{"compound": "GaZr4B", "space_group": "P4/mcc", "method": "PBEsol", "atomic volume [Å³ per atom]": 17.8}
{"compound": "La3LuBiSb3", "space_group": "Amm2", "system": "-0.75% biaxial strain in the (001) plane", "method": "r²SCAN", "atomic volume [Å³ per atom]": 33.6}
{"compound": "AuCu3Pd", "space_group": "Cm", "system": "under 12 GPa pressure", "method": "PET-OMat-S (machine-learned potential)", "atomic volume [Å³ per atom]": 12.9}
{"compound": "InCdLiTe2Se", "space_group": "P1", "system": "P1 configuration, 50% heteroatomic pairs", "method": "PET-OMAD-S (machine-learned potential)", "atomic volume [Å³ per atom]": 30.7}